{"formula": "Td-WSe2", "sg": "Pmn21", "xc": "PET-OMat-S+D3(BJ) (machine-learned potential)", "energy relative to the trigonal prismatic (2H) structure [meV/atom]": 106.8}
{"formula": "molybdenum ditelluride", "sg": "P6_3mc", "xc": "DFT-LDA", "remark": "doubtful: it includes the strain energy of another functional's geometry", "energy relative to the trigonal prismatic (2H) structure [meV/atom]": 10.76}